{"compound": "Ti₃TaNb₂GeSi₂", "space_group": "Amm2", "method": "DFT (r2SCAN)", "mean Ta–neighbor distance (11 nearest neighbors) [Å]": 2.875}